## entrance-channel complex of the gas-phase TaCl5 + SiH3N(CH3)2 → Ta(N(CH3)2)Cl4 + SiH3Cl exchange reaction, singlet state
ωB97X-D3(BJ) results
entropy relative to the separated reactants at 298 K and 1 bar: -197.1 J/(mol K)
Hirshfeld partial charge summed over the first reactant's atoms: -0.15 e

## reactant complex of the gas-phase reaction CoCp(CO) + HOSiH2OSiH2OH → CoH(OSiH2OSiH2OH)Cp(CO), triplet; second reactant: a molecular model of a pair of neighbouring silanols; surface modeled: silica
ωB97X-D3(BJ) results
entropy relative to the separated reactants at 298 K and 1 bar: -183.3 J/(mol K)
Hirshfeld partial charge summed over the first reactant's atoms: -0.07 e
net spin population (α − β) on the first reactant moiety: 1.95

## intermediate of the gas-phase ligand exchange Cu(iPr-amd) + AlH(CH3)2 → CuH + Al(iPr-amd)(CH3)2, singlet, with both the old and the new bonds; iPr-amd: N,N'-diisopropylacetamidinate
ωB97X-D3(BJ) results
entropy relative to the separated reactants at 298 K and 1 bar: -208.9 J/(mol K)
Cu–Al distance for the extra bond between the two reactants: 2.41 Å
Cu-Al MBO (additional reactant–reactant bond): 0.40
Hirshfeld partial charge summed over the first reactant's atoms: 0.25 e

## precomplex for the vapor-phase conversion of HfI4 and Si(NH2)(OSiH3)3 into Hf(NHSi(OSiH3)3)I3 and HI, singlet; second reactant: a molecular model of an amino group on oxide; surface modeled: silicon oxynitride
ωB97X-D3(BJ) results
entropy relative to the separated reactants at 298 K and 1 bar: -238.9 J/(mol K)
Hf–O distance for the extra bond between the two reactants: 2.33 Å
Hf-O MBO (additional reactant–reactant bond): 0.29
Hirshfeld partial charge summed over the first reactant's atoms: -0.21 e

## pre-reaction complex of the gas-phase reaction Si(CH3)3(OCH3) + Si(O)(OSiH3)3 → Si(CH2)(CH3)2(OCH3) + Si(OH)(OSiH3)3, doublet; second reactant: a molecular model of a non-bridging oxygen, which is an Si-O radical; surface modeled: silica
ωB97X-D3(BJ) results
entropy relative to the separated reactants at 298 K and 1 bar: -216.4 J/(mol K)
Hirshfeld partial charge summed over the first reactant's atoms: 0.14 e
net spin population (α − β) on the first reactant moiety: 0.10

## product complex of the gas-phase protolysis Ru(EtCp)2 + N2H4 → Ru(NH2NH)(EtCp) + EtCpH, singlet; EtCpH: 1-ethylcyclopentadiene
ωB97X-D3(BJ) results
entropy relative to the separated reactants at 298 K and 1 bar: -174.0 J/(mol K)
Hirshfeld partial charge summed over the first reactant's atoms: 0.00 e

## prereactive complex in the gas-phase abstraction reaction of TiF4 with CH3 forming TiF3 and CH3F, spin multiplicity 2
ωB97X-D3(BJ) results
entropy relative to the separated reactants at 298 K and 1 bar: -108.7 J/(mol K)
Ti–C distance for the extra bond between the two reactants: 2.86 Å
Ti-C MBO (additional reactant–reactant bond): 0.22
Hirshfeld partial charge summed over the first reactant's atoms: -0.12 e
net spin population (α − β) on the first reactant moiety: 0.13

## reactant complex of the gas-phase abstraction Ru(dmpd)2 + CH3 → Ru(CH3C(CH2)CHC(CH2)CH2)(dmpd) + CH4, doublet; dmpd: 2,4-dimethylpentadienyl
ωB97X-D3(BJ) results
entropy relative to the separated reactants at 298 K and 1 bar: -87.7 J/(mol K)
Hirshfeld partial charge summed over the first reactant's atoms: 0.01 e
net spin population (α − β) on the first reactant moiety: 0.02

## the product complex of the gas-phase ligand exchange AlH(CH3)2 + AlCl3 → AlH(CH3)Cl + Al(CH3)Cl2, singlet
ωB97X-D3(BJ) results
entropy relative to the separated reactants at 298 K and 1 bar: -166.8 J/(mol K)
aluminum–aluminum distance for the additional bond joining the two reactants: 2.78 Å
Mayer bond order of the additional Al–Al bond between the two reactants: 0.20
Al–Cl distance for the extra bond between the two reactants: 2.28 Å
Al-Cl MBO (additional reactant–reactant bond): 0.65
H–Al distance for the extra bond between the two reactants: 1.71 Å

## post-reaction complex of the gas-phase protolysis IrCl3 + HI → IrCl2I + HCl, in the S = 1 spin state
ωB97X-D3(BJ) results
entropy relative to the separated reactants at 298 K and 1 bar: -138.2 J/(mol K)
Hirshfeld partial charge summed over the first reactant's atoms: -0.19 e
net spin population (α − β) on the first reactant moiety: 1.66

## the reactant complex of the gas-phase protolysis Al(N(CH3)2)3 + HCOOH → Al(N(CH3)2)2(HCOO) + HN(CH3)2, singlet
ωB97X-D3(BJ) results
entropy relative to the separated reactants at 298 K and 1 bar: -138.1 J/(mol K)
Hirshfeld partial charge summed over the first reactant's atoms: -0.20 e

## reactant complex of the gas-phase oxidative addition Rh(acac)(CO) + N2H4 → Rh(acac)(NH2)2(CO), singlet; acac: acetylacetonate
ωB97X-D3(BJ) results
entropy relative to the separated reactants at 298 K and 1 bar: -167.0 J/(mol K)
Hirshfeld partial charge summed over the first reactant's atoms: -0.22 e

## prereactive complex in the gas-phase abstraction reaction of GaF3 with SiH3 forming GaF2 and SiH3F, spin multiplicity 2
ωB97X-D3(BJ) results
entropy relative to the separated reactants at 298 K and 1 bar: -123.3 J/(mol K)
Ga–Si distance for the extra bond between the two reactants: 2.70 Å
Ga-Si MBO (additional reactant–reactant bond): 0.35
Hirshfeld partial charge summed over the first reactant's atoms: -0.27 e
net spin population (α − β) on the first reactant moiety: 0.36

## the reactant complex of the gas-phase insertion Al(CH3)2Cl + SiH2 → Al(SiH2CH3)(CH3)Cl, singlet
ωB97X-D3(BJ) results
entropy relative to the separated reactants at 298 K and 1 bar: -156.0 J/(mol K)
Al–H distance for the extra bond between the two reactants: 1.80 Å
Al-H MBO (additional reactant–reactant bond): 0.35
Cl–Si distance for the extra bond between the two reactants: 2.33 Å
Cl-Si MBO (additional reactant–reactant bond): 0.65
Hirshfeld partial charge summed over the first reactant's atoms: 0.06 e

## intermediate formed when BCl3 undergoes gas-phase ligand exchange with AlH(CH3)2 to yield BHCl2 and Al(CH3)2Cl, singlet, both breaking and forming bonds present
ωB97X-D3(BJ) results
entropy relative to the separated reactants at 298 K and 1 bar: -164.6 J/(mol K)
B–Al distance for the extra bond between the two reactants: 2.50 Å
B-Al MBO (additional reactant–reactant bond): 0.14
Hirshfeld partial charge summed over the first reactant's atoms: -0.17 e

## reactant complex of the gas-phase reaction HfCp2Cl2 + SiH3OH → Hf(OSiH3)CpCl2 + CpH, singlet; second reactant: a molecular model of a lone silanol, in its smallest model; surface modeled: silica
ωB97X-D3(BJ) results
entropy relative to the separated reactants at 298 K and 1 bar: -150.5 J/(mol K)
Hirshfeld partial charge summed over the first reactant's atoms: 0.06 e

## product complex of the gas-phase protolysis Ir(acac)(cod) + HCl → Ir(cod)Cl + Hacac, singlet; Hacac: acetylacetone (enol), acac: acetylacetonate, cod: 1,5-cyclooctadiene
ωB97X-D3(BJ) results
entropy relative to the separated reactants at 298 K and 1 bar: -133.3 J/(mol K)
Hirshfeld partial charge summed over the first reactant's atoms: 0.18 e

## reaction intermediate for the protolytic cleavage TaBr5 + N2H4 → Ta(NH2NH)Br4 + HBr (gas phase), spin multiplicity 1, reacting bonds limited to the existing H-N and the new Ta-N
ωB97X-D3(BJ) results
entropy relative to the separated reactants at 298 K and 1 bar: -169.3 J/(mol K)
Br–H distance for the extra bond between the two reactants: 2.13 Å
Br-H MBO (additional reactant–reactant bond): 0.28
Hirshfeld partial charge summed over the first reactant's atoms: -0.34 e

## an intermediate of the gas-phase ligand exchange MoI4 + AlCl3 → MoClI3 + AlCl2I, triplet, with both the old and the new bonds
ωB97X-D3(BJ) results
entropy relative to the separated reactants at 298 K and 1 bar: -158.3 J/(mol K)
Hirshfeld partial charge summed over the first reactant's atoms: 0.18 e
net spin population (α − β) on the first reactant moiety: 1.94

## reactant complex of the gas-phase abstraction Ir(MeCp)(cod) + CH3 → Ir(cyclo[CH2CH2CHCHCH2CHCHCH])(MeCp) + CH4, doublet; cod: 1,5-cyclooctadiene
ωB97X-D3(BJ) results
entropy relative to the separated reactants at 298 K and 1 bar: -100.1 J/(mol K)
Hirshfeld partial charge summed over the first reactant's atoms: 0.01 e
net spin population (α − β) on the first reactant moiety: 0.02

## the product complex of the gas-phase ligand exchange BCl3 + AlI3 → BCl2I + AlClI2, singlet
ωB97X-D3(BJ) results
entropy relative to the separated reactants at 298 K and 1 bar: -144.1 J/(mol K)
Hirshfeld partial charge summed over the first reactant's atoms: -0.10 e

## intermediate formed when IrCl3 undergoes gas-phase ligand exchange with Al(CH3)3 to yield Ir(CH3)Cl2 and Al(CH3)2Cl, triplet, with both the old and the new bonds, off the path
ωB97X-D3(BJ) results
entropy relative to the separated reactants at 298 K and 1 bar: -178.4 J/(mol K)
Ir–Al distance for the extra bond between the two reactants: 2.70 Å
Ir-Al MBO (additional reactant–reactant bond): 0.24
Hirshfeld partial charge summed over the first reactant's atoms: -0.12 e
net spin population (α − β) on the first reactant moiety: 1.91

## post-reactive complex for InCl3 + Si2H6 → In(SiH3)Cl2 + SiH3Cl (silylation, gas phase), singlet state
ωB97X-D3(BJ) results
entropy relative to the separated reactants at 298 K and 1 bar: -126.3 J/(mol K)
Hirshfeld partial charge summed over the first reactant's atoms: -0.19 e

## the product complex of the gas-phase ligand exchange HfF4 + Si2H6 → HfHF3 + SiH3SiH2F, singlet
ωB97X-D3(BJ) results
entropy relative to the separated reactants at 298 K and 1 bar: -135.2 J/(mol K)
Hirshfeld partial charge summed over the first reactant's atoms: -0.10 e

## the reactant complex of the gas-phase addition MoO2Cl2 + N2H4 → MoO(NH2NH)(OH)Cl2, singlet
ωB97X-D3(BJ) results
entropy relative to the separated reactants at 298 K and 1 bar: -166.0 J/(mol K)
Hirshfeld partial charge summed over the first reactant's atoms: -0.28 e

## reactant complex (RC) of HfI4(g) + cyclo[NHSiH2NHSiH2](g) → Hf(NHSiH2NHSiH2I)I3(g), singlet; second reactant: a molecular model of a silazane ring of two Si; surface modeled: silicon nitride
ωB97X-D3(BJ) results
remark: a structure keeps a stray imaginary mode
entropy relative to the separated reactants at 298 K and 1 bar: -168.7 J/(mol K)

## an intermediate of the gas-phase ligand exchange AlCl3 + AlH(CH3)2 → AlHCl2 + Al(CH3)2Cl, singlet, with both the old and the new bonds
ωB97X-D3(BJ) results
entropy relative to the separated reactants at 298 K and 1 bar: -167.2 J/(mol K)
aluminum–aluminum distance for the additional bond joining the two reactants: 2.78 Å
Mayer bond order of the additional Al–Al bond between the two reactants: 0.20
Hirshfeld partial charge summed over the first reactant's atoms: -0.06 e

## reactant complex of the gas-phase reaction HfCp2Cl2 + SiH3OSiOSiH3 → Hf(SiCl(OSiH3)2)Cp2Cl, singlet; second reactant: a molecular model of a twofold Si, which is a silylene; surface modeled: silica
ωB97X-D3(BJ) results
entropy relative to the separated reactants at 298 K and 1 bar: -183.8 J/(mol K)
Hirshfeld partial charge summed over the first reactant's atoms: 0.15 e

## reactant complex of the gas-phase ligand exchange Cu(iPr-amd) + SiH3N(CH3)2 → Cu(N(CH3)2) + SiH3N(C(CH3)(NCH(CH3)2))(CH(CH3)2), singlet; iPr-amd: N,N'-diisopropylacetamidinate
ωB97X-D3(BJ) results
entropy relative to the separated reactants at 298 K and 1 bar: -193.4 J/(mol K)
Hirshfeld partial charge summed over the first reactant's atoms: -0.14 e

## intermediate of the gas-phase oxidative addition Ru(cymene) + H2 → RuH2(cymene), triplet, with both the old and the new bonds; cymene: p-cymene
ωB97X-D3(BJ) (ωB97X-V for some structures) results
entropy relative to the separated reactants at 298 K and 1 bar: -108.5 J/(mol K)

## reactant complex of the gas-phase reaction HfCp2Cl2 + B(OH)(OSiH3)2 → Hf(OB(OSiH3)2)Cp2Cl + HCl, singlet; second reactant: a molecular model of boron's hydroxyl; surface modeled: silica
ωB97X-D3(BJ) results
entropy relative to the separated reactants at 298 K and 1 bar: -173.9 J/(mol K)
Hirshfeld partial charge summed over the first reactant's atoms: 0.06 e

## the reactant complex of the gas-phase reaction HfCpCl3 + Si(OOH)(OSiH3)3 → Hf(OOSi(OSiH3)3)Cl3 + CpH, singlet; second reactant: a molecular model of a hydroperoxide; surface modeled: silica
ωB97X-D3(BJ) results
entropy relative to the separated reactants at 298 K and 1 bar: -250.2 J/(mol K)
Hf–O distance for the extra bond between the two reactants: 2.33 Å
Hf-O MBO (additional reactant–reactant bond): 0.28
Hf–H distance for the extra bond between the two reactants: 2.45 Å
Hf-H MBO (additional reactant–reactant bond): 0.14
Hirshfeld partial charge summed over the first reactant's atoms: -0.08 e